Calculations on RhIrRuTa (Pmmm, no. 47) with SCAN+rVV10 yield an E$_{form}$ of -0.61 eV/atom. With DFT-HSE06, we obtain for SnPb$_5$Te$_6$ (P$\bar{3}$m1, no. 164) an E$_{form}$ of -0.43 eV/atom. Calculations on TiMoCN (P2/m, no. 10) with DFT-PBEsol yield an E$_{form}$ of -0.84 eV/atom. With DFT-PBEsol, we obtain for Al$_2$ZnCu$_4$Hf (P4/mmm, no. 123) an E$_{form}$ of -0.22 eV/atom. With DFT-PBEsol, we obtain for ordered Hf$_{0.5}$Ti$_{0.5}$N (Pmmn, no. 59) an E$_{form}$ of -1.88 eV/atom. With BEEF-vdW, we obtain for ZnPt$_3$CaSr (R3m, no. 160) an E$_{form}$ of -0.84 eV/atom. Calculations on ordered Cd$_{0.25}$Hg$_{0.5}$Zn$_{0.25}$Te (P$\bar{4}$m2, no. 115) with PBEsol+D3(BJ) yield an E$_{form}$ of -0.11 eV/atom. With DFT-HSE06, we obtain for InGa3AsSb3 (P3m1) an E$_{form}$ of -0.23 eV/atom. Calculations on Al$_3$Co$_2$Ru (P4/mmm, no. 123) with PET-OMat-S (machine-learned potential) yield an E$_{form}$ of -0.61 eV/atom. Calculations on Ga$_2$InTe$_2$Se (Cm, no. 8) with rVV10 yield an E$_{form}$ of -0.36 eV/atom. Calculations on Mg2TeO5 (Cmcm) with DFT (LDA) (remark: doubtful: it includes the strain energy of another functional's geometry) yield an E$_{form}$ of -2.17 eV/atom. With TM, we obtain for Sr$_3$OSe$_2$ (P$\bar{3}$m1, no. 164) an E$_{form}$ of -2.24 eV/atom. With DFT-HSE06, we obtain for InGa$_4$PBi$_4$ (R3m, no. 160) an E$_{form}$ of -0.03 eV/atom. With TM, we obtain for AgLiSO$_4$ (I$\bar{4}$, no. 82) an E$_{form}$ of -1.40 eV/atom. Calculations on SnAu$_2$MgSSe$_3$ (Cm, no. 8) with DFT-HSE06 yield an E$_{form}$ of -0.46 eV/atom. Calculations on ordered Ba$_{0.5}$Ca$_{0.5}$ZnGe (P$\bar{3}$m1, no. 164) with DFT-HSE06 yield an E$_{form}$ of -0.56 eV/atom. With SevenNet-l3i5 (machine-learned potential), we obtain for SnAg$_2$MgSe$_4$ (P$\bar{4}$2m, no. 111) an E$_{form}$ of -0.49 eV/atom. With vdW-DF-cx, we obtain for Ta2Cu3IrAl2 (P4mm) (remark: doubtful: it includes the strain energy of another functional's geometry) an E$_{form}$ of -0.29 eV/atom. With DFT-r2SCAN, we obtain for PbTl$_2$I$_3$Cl (Cm, no. 8) an E$_{form}$ of -0.96 eV/atom. With DFT-PBEsol, we obtain for Co$_2$WB$_4$ (Immm, no. 71) an E$_{form}$ of -0.42 eV/atom. With DFT-PBEsol, we obtain for BiAgSr (P6$_3$/mmc, no. 194) an E$_{form}$ of -0.62 eV/atom. Calculations on B4P2AsSb (P-4m2) with PET-OMat-S (machine-learned potential) yield an E$_{form}$ of -0.02 eV/atom. With DFT-PBEsol, we obtain for CsRbHfBr4I2 (Cm) an E$_{form}$ of -1.68 eV/atom. With DFT-PBEsol, we obtain for CuRbSe (I4/mmm, no. 139) an E$_{form}$ of -0.58 eV/atom. With r²SCAN+SOC, we obtain for PdHf$_2$Si$_2$ (Immm, no. 71) an E$_{form}$ of -0.88 eV/atom. Calculations on Sr4ZnCdP2As2 (Pm) with DFT-PBEsol yield an E$_{form}$ of -0.87 eV/atom. With DFT-r2SCAN, we obtain for Rh3Pt (Pm-3m) an E$_{form}$ of -0.02 eV/atom. With AM05, we obtain for ordered KSbS$_{0.5}$TeSe$_{0.5}$ (P1, no. 1) an E$_{form}$ of -0.61 eV/atom. Calculations on Ta2W3Ge (R-3m) with MACE-MPA-0 (machine-learned potential) yield an E$_{form}$ of 0.03 eV/atom. Calculations on Sc3Pb2 (R-3m) with DFT (LDA) yield an E$_{form}$ of -0.30 eV/atom. With DFT-r2SCAN, we obtain for ordered Ta$_{0.5}$Nb$_{0.5}$W$_{0.5}$Mo$_{0.5}$ (F$\bar{4}$3m, no. 216) an E$_{form}$ of -0.11 eV/atom. With DFT-PBEsol, we obtain for TiRh5 (Cmmm) an E$_{form}$ of -0.41 eV/atom.